Simulation summary

a free-standing (010) film of 6 cation layers cut from polar orthorhombic (Pca21) Hf0.5Zr0.5O2, polar axis c, Hf and Zr in alternate planes, at +3% biaxial strain, bare
functional: LDA on r²SCAN+rVV10 geometries
remark: not checked against measurements
surface energy γ (mean of both faces, relative to the equally strained crystal): 1.8 J/m^2
energy difference ΔE relative to the undeformed monoclinic (P21/c) bulk crystal: 695.5 meV per cation
ΔE_bulk of the parent crystal at the same strain vs. the strain-free m-phase (P21/c): 155.4 meV per cation
size of the vacuum-level shift from one face to the other: 0.00 eV

trimolybdenum silicide(110) surface (space group Pm-3n, cubic), outer planes as cut: Mo2/Si2/Mo2/Mo2 at depths of 0.0/0.9/1.7/2.6 Å
functional: rev-vdW-DF2
remark: not checked against measurements
surface energy γ (at mid-range chemical potentials): 3.0 J/m^2
surface energy γ (Si-poor limit): 3.0 J/m^2
surface energy γ (Si-rich limit): 2.9 J/m^2

Ni₂Al₃(01-12) surface (space group P-3m1, trigonal), axes: 4.0 × 4.0 × 4.9 Å
functional: r²SCAN+rVV10//rev-vdW-DF2
remark: not checked against measurements
surface energy γ: 2.2 J/m^2

substrate-free HfO₂ film 5 cation layers thick, cut parallel to the (-101) plane of the monoclinic P21/c crystal, bare surfaces
functional: one-shot HSE06 on r²SCAN+rVV10 orbitals and geometries
remark: not checked against measurements
surface energy γ (mean of both faces): 1.5 J/m^2
relative energy ΔE referenced to monoclinic P21/c bulk: 636.5 meV per cation